Calculated properties

r²SCAN+U predicts that Ba16Co15GaO48 [P-1] has a maximum on-site magnetic moment of 1.32 Bohr magnetons, a saturation magnetisation μ_0M_s of 0.04 T and an energy gain of the FM state over the most stable alternative spin configuration of -3 meV per magnetic atom. r²SCAN+rVV10 predicts that the (201) surface of As2TeSe2 [C2/m] has a surface energy per unit area of 0.21 J m⁻². r²SCAN+rVV10 predicts that Ba5Hf4S13 [I4/mmm, no. 139] has a calculated band gap of 0.91 eV. r2SCAN predicts that Rh2AlSi2 (11-20) [P-3m1, no. 164] has a surface energy per unit area of 1.38 J m⁻².